Relaxed structures from a DFT study of these cases:
- an O vacancy with added H near the interface of monoclinic HfO2(001) on amorphous SiO2
- an O vacancy near the interface of monoclinic HfO2(001) on amorphous SiO2

They can include metastable forms and reference structures, such as a clean host or a free molecule. Learned potentials proposed many of the starting structures, and made any amorphous part.

A periodic cell (HHf50O177Si39, net moment 1 μB), relaxed in r2SCAN:
267
Lattice="11.4649 0 0 0.1224 11.5557 0 0 0 26.6217" pbc="T T T"
O 10.489 1.833 0.106
O 0.524 4.081 0.056
O 2.878 8.648 0.109
O 7.928 8.833 0.114
O 3.446 11.325 0.095
O 1.17 6.731 0.217
O 6.144 4.169 0.307
O 2.775 2.297 0.519
O 9.626 5.301 0.52
O 0.58 9.307 0.528
O 7.449 0.246 0.628
Hf 5.674 11.403 0.687
O 5.447 7.009 0.768
Hf 3.536 6.779 0.961
Hf 9.986 9.014 0.984
Hf 0.774 2.231 1.226
Hf 7.752 4.49 1.247
Hf 9.118 0.786 1.409
Hf 4.719 3.195 1.395
Hf 0.117 5.581 1.586
Hf 2.398 10.101 1.562
Hf 6.811 7.991 1.685
O 1.181 0.313 1.782
O 8.296 2.682 1.81
O 3.594 4.894 1.753
O 5.837 9.729 1.893
O 10.616 7.351 2.008
O 5.462 1.442 2.37
O 10.12 10.687 2.409
O 0.899 3.77 2.546
O 7.734 6.165 2.465
O 3.276 8.35 2.579
O 10.802 1.743 2.743
O 8.601 8.669 2.735
O 6.282 4.019 2.824
O 1.658 6.27 2.826
O 3.843 10.963 2.794
O 3.537 2.853 3.245
O 10.308 5.11 3.23
O 8.132 0.555 3.294
O 1.232 9.735 3.28
O 5.881 7.583 3.507
Hf 7.124 2.288 3.69
Hf 2.603 4.618 3.703
Hf 9.478 6.966 3.721
Hf 0.316 11.554 3.663
Hf 4.82 9.346 3.76
Hf 3.959 1.05 4.039
Hf 1.753 7.929 4.135
Hf 8.652 10.3 4.109
Hf 10.845 3.349 4.156
Hf 6.303 5.686 4.176
O 1.92 0.781 4.413
O 8.838 3.035 4.503
O 4.304 5.405 4.467
O 6.639 10.029 4.465
O 11.207 7.552 4.578
O 5.851 1.309 5.045
O 1.294 3.629 5.1
O 8.203 5.926 5.116
O 10.533 10.544 5.064
O 3.628 8.243 5.166
O 11.128 1.46 5.344
O 6.578 3.772 5.38
O 2.043 6.074 5.415
O 8.933 8.387 5.393
O 4.357 10.715 5.367
O 3.578 2.017 5.923
O 1.341 8.97 5.925
O 8.261 11.29 5.944
O 10.479 4.381 5.958
O 5.941 6.579 6.068
Hf 1.573 1.719 6.291
Hf 8.459 4.049 6.339
Hf 6.262 10.947 6.312
Hf 3.908 6.352 6.379
Hf 10.832 8.619 6.362
Hf 9.884 0.407 6.728
Hf 5.303 2.732 6.721
Hf 0.756 5.054 6.785
Hf 7.676 7.358 6.804
Hf 3.082 9.645 6.755
O 8.951 2.225 7.132
O 4.318 4.5 7.104
O 6.691 9.129 7.122
O 2.111 11.434 7.061
O 11.306 6.856 7.25
O 6.192 1.026 7.674
O 1.629 3.339 7.701
O 10.862 10.269 7.677
O 8.553 5.652 7.76
O 3.98 7.951 7.77
O 0.074 1.272 7.951
O 6.996 3.617 7.967
O 2.425 5.911 8.034
O 4.752 10.504 7.967
O 9.335 8.193 8.073
O 1.962 9.279 8.508
O 8.813 0.075 8.559
O 4.28 2.413 8.574
O 11.133 4.697 8.616
O 6.663 7.063 8.693
Hf 7.878 1.868 8.905
Hf 1.041 11.089 8.9
Hf 3.307 4.197 8.954
Hf 5.628 8.814 8.99
Hf 10.232 6.514 9.078
Hf 4.696 0.561 9.313
Hf 0.119 2.864 9.353
Hf 7.101 5.21 9.388
Hf 2.478 7.548 9.449
Hf 9.349 9.83 9.422
O 2.676 0.222 9.68
O 5.091 4.941 9.755
O 7.349 9.558 9.771
O 9.592 2.442 9.864
O 0.516 7.057 9.965
O 6.585 0.838 10.276
O 1.999 3.125 10.269
O 11.248 10.088 10.268
O 8.97 5.363 10.367
O 4.388 7.737 10.371
O 0.395 0.993 10.549
O 7.284 3.325 10.509
O 2.831 5.556 10.622
O 5.072 10.223 10.606
O 9.667 7.919 10.787
O 4.305 1.54 11.111
O 2.081 8.848 11.087
O 11.221 3.84 11.238
O 8.967 10.877 11.232
Hf 2.294 1.239 11.462
Hf 9.174 3.665 11.54
O 6.745 6.144 11.463
Hf 4.746 5.934 11.552
Hf 6.989 10.469 11.646
Hf 6.105 2.207 11.811
Hf 0.126 8.213 11.768
Hf 10.797 11.434 11.948
Hf 1.499 4.578 11.983
Hf 3.717 9.444 12.061
O 5.054 3.96 12.388
Hf 8.383 7.067 12.399
O 7.398 8.771 12.451
O 1.523 6.789 12.575
O 2.542 2.925 12.773
O 11.069 9.759 12.849
O 1.093 0.381 12.93
O 7.146 0.615 12.908
O 4.088 7.521 12.923
O 9.699 1.453 12.951
O 7.704 2.984 12.98
O 9.319 4.95 13.064
O 5.114 10.713 13.147
O 10.497 7.045 13.186
O 3.293 5.229 13.304
H 1.596 11.165 13.399
Si 3.936 3.412 13.5
O 4.858 1.875 13.565
O 0.445 4.728 13.633
Si 2.782 6.77 13.599
Si 8.244 1.601 13.654
O 2.396 9.511 13.699
Si 10.57 5.549 13.926
Si 4.786 0.35 14.236
O 8.051 6.909 14.363
O 3.315 0.315 14.889
O 3.806 3.538 15.079
O 2.446 7.325 15.075
Si 1.976 8.911 15.144
O 8.047 1.617 15.262
O 10.459 11.27 15.304
O 5.834 0.313 15.462
O 10.385 5.362 15.522
O 0.396 8.967 15.482
O 9.19 8.96 15.523
Si 11.22 1.083 15.664
Si 8.261 7.64 15.771
Si 10.522 9.762 15.938
O 1.126 0.369 16.237
Si 6.739 1.412 16.235
O 2.756 9.749 16.303
Si 2.757 11.369 16.269
O 5.963 2.831 16.429
O 6.814 7.992 16.378
Si 4.568 3.666 16.478
O 4.749 5.253 16.707
O 8.928 6.779 16.998
Si 10.21 5.808 17.062
O 3.424 0.42 17.538
O 11.533 6.625 17.531
O 10.522 9.941 17.547
O 3.546 3.088 17.577
O 4.571 7.775 17.599
O 7.111 0.832 17.693
Si 6.081 8.37 17.751
Si 4.166 6.225 17.87
O 6.274 9.957 17.877
O 2.581 6.079 18.048
O 10.021 4.619 18.183
Si 3.143 1.77 18.401
Si 1.153 6.399 18.709
Si 7.051 11.108 18.693
O 1.58 1.825 18.767
Si 10.165 10.524 19.001
O 6.642 7.715 19.145
O 10.838 0.367 19.222
O 4.93 5.715 19.205
O 8.554 10.703 19.177
O 0.651 5.166 19.638
O 1.26 7.724 19.608
O 4.098 1.741 19.682
Si 10.711 4.354 19.658
Si 0.404 1.464 19.817
O 6.058 11.379 19.942
O 10.994 2.805 20.001
Si 6.116 6.452 20.011
O 10.747 9.468 20.086
O 7.354 5.463 20.285
Si 0.739 8.913 20.538
O 1.874 10.082 20.467
Si 4.882 0.78 20.706
O 9.786 4.88 20.883
O 1.145 0.944 21.184
O 3.693 0.008 21.537
Si 8.318 5.04 21.514
O 5.446 6.828 21.452
O 5.865 1.704 21.577
Si 2.216 11.222 21.581
O 5.213 4.194 21.972
O 7.751 3.627 22.137
O 0.609 8.442 22.085
Si 6.258 3.024 22.391
Si 5.026 5.705 22.542
O 8.291 6.223 22.649
O 1.739 10.606 23.029
O 3.54 5.833 23.104
Si 0.773 9.327 23.426
O 6.005 5.834 23.825
O 6.081 2.528 23.934
Si 7.394 6.614 23.962
O 10.795 9.806 23.956
O 7.103 8.172 24.248
O 10.13 0.692 24.332
O 11.232 2.983 24.417
O 1.709 4.677 24.366
O 8.288 10.4 24.501
O 3.543 1.443 24.594
Si 3.217 5.187 24.564
O 1.353 8.404 24.616
O 10.714 5.505 24.756
Si 9.816 10.754 24.806
Si 4.817 2.45 24.917
O 4.136 3.904 24.955
Si 0.33 4.357 25.066
Si 11.09 1.608 25.206
O 8.148 6.026 25.276
Si 7.27 9.41 25.296
O 1.128 1.068 25.667
O 3.442 6.242 25.709
O 5.94 10.202 25.716
Si 9.68 6.216 25.768
Si 2.762 1.096 25.979
O 10.134 7.726 26.006
Si 1.379 8.216 26.211
O 5.218 1.835 26.384
O 9.975 10.759 26.427

A periodic cell (HHf50O177Si39, charge -1), relaxed in r2SCAN:
267
Lattice="11.4649 0 0 0.1224 11.5557 0 0 0 26.6217" pbc="T T T"
O 10.49 1.832 0.124
O 0.533 4.078 0.06
O 2.858 8.639 0.084
O 7.924 8.834 0.131
O 3.444 11.318 0.099
O 1.143 6.733 0.184
O 6.149 4.165 0.313
O 2.771 2.29 0.522
O 9.631 5.292 0.529
O 0.571 9.307 0.506
O 7.442 0.242 0.642
Hf 5.665 11.402 0.72
O 5.425 7.016 0.78
Hf 3.513 6.776 0.973
Hf 9.983 9.009 0.995
Hf 0.776 2.22 1.242
Hf 7.756 4.478 1.26
Hf 9.114 0.775 1.427
Hf 4.724 3.19 1.404
Hf 0.121 5.578 1.59
Hf 2.393 10.087 1.559
Hf 6.806 7.977 1.699
O 1.183 0.304 1.79
O 8.301 2.671 1.82
O 3.597 4.882 1.751
O 5.848 9.723 1.908
O 10.615 7.344 2.007
O 5.463 1.432 2.372
O 10.121 10.674 2.416
O 7.734 6.153 2.47
O 0.902 3.763 2.551
O 3.277 8.35 2.565
O 8.601 8.656 2.746
O 10.807 1.728 2.76
O 6.285 4.004 2.832
O 1.677 6.269 2.804
O 3.847 10.955 2.791
O 10.319 5.101 3.236
O 8.133 0.541 3.308
O 3.539 2.841 3.253
O 1.231 9.722 3.277
O 5.882 7.571 3.517
Hf 7.125 2.277 3.71
Hf 2.602 4.606 3.711
Hf 9.481 6.956 3.734
Hf 0.318 11.54 3.684
Hf 4.822 9.339 3.772
Hf 3.955 1.037 4.058
Hf 1.754 7.92 4.143
Hf 8.65 10.284 4.134
Hf 10.848 3.335 4.174
Hf 6.309 5.672 4.192
O 1.922 0.759 4.427
O 8.841 3.018 4.51
O 4.309 5.385 4.466
O 6.639 10.016 4.48
O 11.211 7.545 4.572
O 5.853 1.294 5.05
O 1.3 3.612 5.104
O 8.211 5.909 5.121
O 10.537 10.53 5.074
O 3.626 8.232 5.157
O 11.134 1.442 5.372
O 6.584 3.753 5.392
O 2.045 6.055 5.405
O 8.939 8.37 5.4
O 4.359 10.705 5.375
O 3.581 1.991 5.94
O 1.342 8.948 5.932
O 10.48 4.35 5.967
O 8.267 11.261 5.97
O 5.944 6.559 6.072
Hf 1.575 1.688 6.328
Hf 6.26 10.933 6.342
Hf 8.462 4.016 6.363
Hf 3.909 6.324 6.384
Hf 10.833 8.594 6.383
Hf 5.307 2.713 6.748
Hf 9.892 0.381 6.766
Hf 0.764 5.019 6.798
Hf 7.683 7.333 6.82
Hf 3.082 9.631 6.771
O 8.941 2.191 7.142
O 4.324 4.481 7.111
O 6.696 9.106 7.131
O 2.111 11.412 7.083
O 11.287 6.812 7.228
O 6.193 1.007 7.684
O 1.637 3.304 7.706
O 3.984 7.931 7.747
O 10.864 10.236 7.691
O 8.562 5.619 7.765
O 0.076 1.234 8.001
O 6.999 3.593 7.988
O 2.429 5.879 8.026
O 4.752 10.485 7.982
O 9.336 8.167 8.08
O 1.98 9.257 8.519
O 8.819 0.046 8.598
O 4.291 2.402 8.599
O 11.138 4.649 8.612
O 6.689 7.034 8.695
Hf 7.873 1.838 8.937
Hf 3.305 4.173 8.991
Hf 5.64 8.784 8.998
Hf 1.045 11.052 8.961
Hf 10.208 6.455 9.072
Hf 4.641 0.552 9.362
Hf 0.136 2.839 9.402
Hf 7.096 5.178 9.431
Hf 2.513 7.512 9.443
Hf 9.355 9.797 9.459
O 2.647 0.24 9.71
O 5.092 4.899 9.785
O 7.347 9.538 9.801
O 9.599 2.426 9.86
O 0.52 7.015 9.903
O 6.568 0.806 10.294
O 1.989 3.153 10.283
O 4.438 7.633 10.287
O 11.237 10.024 10.285
O 8.97 5.324 10.385
O 7.3 3.278 10.534
O 0.395 0.889 10.638
O 2.826 5.554 10.632
O 5.053 10.194 10.606
O 9.655 7.866 10.77
O 2.113 8.771 11.081
O 4.269 1.495 11.174
O 11.214 3.819 11.258
O 9.001 10.795 11.325
O 6.737 6.113 11.478
Hf 9.179 3.575 11.6
Hf 4.722 5.965 11.572
Hf 2.237 1.087 11.679
Hf 0.13 8.108 11.676
Hf 7.001 10.432 11.686
Hf 6.077 2.188 11.818
Hf 1.518 4.515 12
Hf 3.658 9.65 12.028
Hf 10.831 11.419 12.07
O 5.043 3.95 12.38
Hf 8.387 7.011 12.4
O 7.426 8.725 12.459
O 1.489 6.753 12.557
O 9.601 1.597 12.774
O 2.566 2.9 12.833
O 11.401 9.696 12.819
O 7.15 0.61 12.925
O 4.015 7.588 12.922
O 7.606 3.017 13.046
O 9.312 4.916 13.094
O 0.802 0.738 13.206
O 10.489 7.019 13.154
O 5.196 10.669 13.16
O 3.298 5.25 13.297
H 1.283 9.788 13.375
Si 3.966 3.397 13.511
O 4.888 1.861 13.607
O 0.447 4.711 13.64
Si 2.751 6.782 13.577
Si 8.222 1.638 13.654
O 2.187 9.493 13.783
Si 10.576 5.532 13.927
Si 4.862 0.318 14.238
O 8.097 6.928 14.383
O 10.514 11.29 14.726
Si 0.102 1.128 14.848
O 3.392 0.204 14.856
O 3.877 3.591 15.083
O 2.359 7.287 15.076
O 8.095 1.601 15.271
Si 1.85 8.833 15.271
O 9.109 9.134 15.415
O 5.89 0.29 15.482
O 10.418 5.423 15.538
O 0.277 8.973 15.56
Si 8.304 7.751 15.738
Si 10.456 9.99 15.715
O 1.094 0.26 15.946
Si 6.791 1.396 16.243
Si 2.706 11.313 16.177
O 2.723 9.681 16.334
O 6.007 2.809 16.446
O 6.851 8.01 16.39
Si 4.619 3.649 16.491
O 4.837 5.223 16.774
O 9.066 6.986 16.978
Si 10.275 5.926 17.058
O 10.38 10.429 17.281
O 3.314 0.389 17.474
O 3.563 3.056 17.549
O 0.166 6.685 17.539
O 4.604 7.755 17.603
O 7.14 0.828 17.714
Si 6.104 8.376 17.755
Si 4.216 6.206 17.899
O 6.261 9.965 17.892
O 2.633 6.034 18.058
O 10.03 4.766 18.208
Si 3.104 1.738 18.342
O 1.55 1.845 18.733
Si 1.227 6.427 18.728
Si 7.064 11.103 18.705
Si 10.162 10.631 18.856
O 6.661 7.735 19.16
O 8.561 10.681 19.186
O 10.795 0.425 19.33
O 4.945 5.737 19.267
O 4.071 1.672 19.617
O 1.418 7.75 19.622
Si 10.721 4.438 19.668
O 0.668 5.239 19.679
O 10.841 9.424 19.72
Si 0.398 1.528 19.819
O 11.008 2.884 19.984
Si 6.137 6.488 20.047
O 6.078 11.373 19.965
O 7.372 5.496 20.315
Si 0.764 8.973 20.425
O 1.865 10.174 20.424
Si 4.876 0.783 20.683
O 9.799 4.921 20.917
O 1.171 1.032 21.185
O 5.841 1.758 21.521
Si 8.328 5.059 21.543
O 5.474 6.87 21.492
O 3.696 0.034 21.552
Si 2.21 11.283 21.568
O 5.217 4.232 21.976
O 0.51 8.563 21.985
O 7.749 3.641 22.147
Si 6.247 3.044 22.379
Si 5.029 5.735 22.562
O 8.292 6.231 22.689
O 1.717 10.638 23.001
O 3.538 5.855 23.112
Si 0.734 9.364 23.377
O 6.059 2.513 23.91
O 5.997 5.842 23.856
O 10.766 9.833 23.943
Si 7.388 6.619 23.997
O 7.097 8.177 24.274
O 10.107 0.708 24.351
O 11.239 2.979 24.428
O 1.7 4.687 24.357
O 8.267 10.411 24.518
O 3.531 1.435 24.597
Si 3.21 5.188 24.565
O 1.318 8.424 24.566
O 10.701 5.494 24.763
Si 9.796 10.766 24.817
Si 4.807 2.442 24.912
O 4.128 3.898 24.934
Si 0.33 4.357 25.075
Si 11.086 1.608 25.224
O 8.137 6.022 25.308
Si 7.258 9.417 25.322
O 1.122 1.053 25.672
O 3.435 6.229 25.719
O 5.926 10.201 25.738
Si 9.676 6.212 25.783
Si 2.757 1.088 25.985
O 10.122 7.726 26.003
Si 1.361 8.219 26.173
O 5.215 1.836 26.38
O 9.965 10.759 26.435

A periodic cell (HHf50O177Si39, charge -1), relaxed in r2SCAN:
267
Lattice="11.4649 0 0 0.1224 11.5557 0 0 0 26.6217" pbc="T T T"
O 10.492 1.825 0.123
O 0.531 4.072 0.06
O 2.866 8.635 0.093
O 7.926 8.828 0.128
O 3.447 11.314 0.098
O 1.15 6.726 0.192
O 6.155 4.159 0.311
O 2.775 2.287 0.521
O 9.629 5.289 0.522
O 0.575 9.301 0.515
O 7.447 0.236 0.64
Hf 5.67 11.397 0.717
O 5.429 7.008 0.779
Hf 3.519 6.769 0.976
Hf 9.985 9.003 0.997
Hf 0.778 2.213 1.241
Hf 7.76 4.471 1.259
Hf 9.117 0.769 1.428
Hf 4.728 3.184 1.401
Hf 0.121 5.571 1.59
Hf 2.397 10.084 1.563
O 3.6 4.875 1.75
Hf 6.808 7.973 1.698
O 1.186 0.3 1.79
O 8.305 2.665 1.82
O 5.848 9.718 1.904
O 10.617 7.337 2.007
O 5.465 1.427 2.368
O 10.123 10.668 2.418
O 0.903 3.757 2.55
O 7.735 6.148 2.467
O 3.279 8.342 2.568
O 8.603 8.651 2.745
O 10.809 1.722 2.758
O 6.287 3.998 2.829
O 1.677 6.261 2.805
O 3.849 10.95 2.792
O 3.541 2.835 3.249
O 10.317 5.094 3.231
O 8.134 0.536 3.307
O 1.233 9.717 3.278
O 5.884 7.566 3.515
Hf 7.126 2.271 3.709
Hf 2.605 4.599 3.709
Hf 9.481 6.95 3.734
Hf 0.318 11.535 3.685
Hf 4.825 9.333 3.773
Hf 3.957 1.032 4.057
Hf 1.755 7.914 4.143
Hf 8.651 10.28 4.136
Hf 10.85 3.329 4.172
Hf 6.311 5.666 4.188
O 1.923 0.753 4.426
O 8.844 3.01 4.51
O 4.31 5.38 4.462
O 6.641 10.01 4.479
O 11.211 7.537 4.574
O 5.853 1.289 5.048
O 1.302 3.607 5.1
O 8.211 5.905 5.116
O 10.54 10.525 5.08
O 3.626 8.227 5.154
O 11.134 1.438 5.369
O 6.585 3.747 5.388
O 2.047 6.05 5.404
O 8.94 8.368 5.398
O 4.36 10.7 5.374
O 3.58 1.985 5.935
O 1.341 8.948 5.928
O 10.483 4.35 5.961
O 8.267 11.259 5.967
O 5.944 6.554 6.068
Hf 1.575 1.684 6.326
Hf 6.26 10.928 6.344
Hf 8.464 4.011 6.359
Hf 3.912 6.316 6.38
Hf 10.833 8.594 6.382
Hf 5.307 2.703 6.746
Hf 9.891 0.378 6.769
Hf 0.767 5.016 6.792
Hf 7.678 7.336 6.818
Hf 3.083 9.626 6.766
O 8.949 2.19 7.146
O 4.324 4.471 7.104
O 6.693 9.107 7.133
O 2.11 11.406 7.084
O 11.298 6.817 7.231
O 6.196 0.999 7.684
O 1.632 3.302 7.7
O 3.982 7.929 7.737
O 10.864 10.231 7.707
O 8.566 5.62 7.752
O 0.077 1.229 7.994
O 7.004 3.586 7.979
O 2.436 5.871 8.025
O 4.744 10.481 7.984
O 9.336 8.169 8.076
O 1.977 9.247 8.513
O 8.816 0.043 8.593
O 4.284 2.383 8.589
O 11.134 4.654 8.601
O 6.695 7.035 8.688
Hf 7.866 1.835 8.939
Hf 3.316 4.161 8.99
Hf 5.633 8.787 9.013
Hf 1.048 11.042 8.952
Hf 10.206 6.458 9.058
Hf 4.632 0.534 9.373
Hf 0.127 2.845 9.386
Hf 7.097 5.179 9.414
Hf 2.55 7.499 9.43
Hf 9.351 9.798 9.471
O 2.631 0.246 9.714
O 5.111 4.864 9.766
O 7.348 9.532 9.803
O 9.591 2.419 9.867
O 0.532 6.995 9.915
O 4.457 7.578 10.242
O 6.548 0.815 10.298
O 1.979 3.145 10.274
O 11.247 10.03 10.332
O 8.979 5.32 10.357
O 7.297 3.283 10.53
O 0.37 0.916 10.612
O 2.845 5.533 10.633
O 5.036 10.172 10.622
O 9.683 7.864 10.759
O 2.128 8.777 11.055
O 4.25 1.512 11.168
O 11.204 3.818 11.246
O 8.97 10.853 11.287
O 6.768 6.127 11.463
Hf 9.165 3.608 11.587
Hf 4.752 5.964 11.566
Hf 0.197 8.083 11.638
Hf 2.213 1.12 11.67
Hf 6.957 10.449 11.679
Hf 6.051 2.212 11.82
Hf 1.514 4.514 11.992
Hf 10.778 11.521 12.009
Hf 3.518 9.775 12.138
O 5.025 3.972 12.399
Hf 8.407 7.05 12.396
O 1.53 6.739 12.539
O 7.452 8.762 12.46
O 9.581 1.617 12.777
O 2.545 2.883 12.832
O 11.12 9.678 12.811
O 7.136 0.637 12.92
O 4.103 7.443 12.925
O 7.598 3.05 13.042
O 9.303 4.965 13.077
O 10.538 7.04 13.142
O 5.189 10.714 13.149
O 0.736 0.715 13.191
O 3.226 5.172 13.354
Si 3.921 3.446 13.53
O 4.884 1.891 13.605
O 0.427 4.703 13.623
Si 2.783 6.754 13.586
Si 8.194 1.668 13.654
O 2.317 9.408 13.716
H 11.374 9.564 13.741
Si 10.581 5.553 13.917
Si 4.853 0.357 14.236
O 8.152 6.989 14.387
O 3.374 0.215 14.828
O 10.483 11.314 14.818
Si 0.069 1.15 14.852
O 3.834 3.529 15.118
O 2.341 7.271 15.071
Si 1.896 8.859 15.165
O 8.073 1.63 15.271
O 0.279 9.042 15.392
O 5.868 0.317 15.491
O 10.427 5.447 15.529
O 9.114 9.165 15.552
Si 8.308 7.759 15.776
Si 10.466 10.02 15.807
O 1.09 0.334 15.947
Si 2.689 11.338 16.157
Si 6.775 1.418 16.252
O 2.664 9.71 16.313
O 6.838 7.991 16.394
O 5.996 2.829 16.473
Si 4.595 3.652 16.508
O 4.801 5.237 16.743
O 9.042 6.952 17.004
Si 10.277 5.921 17.058
O 3.32 0.407 17.445
O 10.524 10.39 17.376
O 0.148 6.716 17.542
O 3.563 3.077 17.601
O 4.589 7.772 17.598
O 7.141 0.835 17.715
Si 6.093 8.381 17.753
Si 4.199 6.22 17.88
O 6.272 9.969 17.878
O 2.618 6.052 18.049
O 10.06 4.745 18.197
Si 3.108 1.73 18.349
Si 1.22 6.457 18.722
Si 7.071 11.103 18.699
O 1.556 1.816 18.751
Si 10.188 10.634 18.929
O 4.94 5.737 19.237
O 6.644 7.745 19.163
O 8.575 10.68 19.166
O 10.789 0.442 19.406
O 4.077 1.634 19.62
O 1.421 7.782 19.61
Si 10.736 4.448 19.67
O 0.665 5.275 19.685
O 10.831 9.438 19.825
Si 0.418 1.536 19.86
O 11.048 2.905 20.014
Si 6.122 6.486 20.034
O 6.096 11.355 19.971
O 7.36 5.496 20.302
O 1.876 10.187 20.45
Si 0.785 8.979 20.461
Si 4.894 0.766 20.69
O 9.791 4.93 20.901
O 1.203 1.046 21.222
O 5.862 1.755 21.509
Si 8.321 5.066 21.529
O 5.454 6.859 21.478
O 3.723 0.026 21.579
Si 2.233 11.288 21.598
O 5.211 4.222 21.971
O 0.565 8.54 22.014
O 7.749 3.649 22.142
Si 6.25 3.042 22.372
Si 5.024 5.726 22.555
O 8.289 6.242 22.671
O 1.736 10.639 23.027
O 3.536 5.846 23.114
Si 0.759 9.36 23.398
O 6.001 5.838 23.841
O 6.061 2.506 23.902
O 10.783 9.826 23.945
Si 7.389 6.62 23.985
O 10.114 0.699 24.35
O 7.092 8.175 24.269
O 11.234 2.975 24.428
O 1.706 4.671 24.362
O 8.278 10.399 24.514
O 3.533 1.433 24.595
Si 3.213 5.181 24.568
O 1.334 8.417 24.583
O 10.71 5.494 24.76
Si 9.806 10.757 24.818
Si 4.811 2.437 24.909
O 4.138 3.895 24.936
Si 0.331 4.351 25.075
Si 11.088 1.603 25.223
O 8.144 6.021 25.29
Si 7.263 9.413 25.319
O 1.125 1.052 25.672
O 3.437 6.224 25.72
O 5.932 10.201 25.733
Si 9.68 6.21 25.776
Si 2.76 1.085 25.984
O 10.127 7.723 26.003
Si 1.368 8.212 26.187
O 5.22 1.83 26.376
O 9.972 10.751 26.435
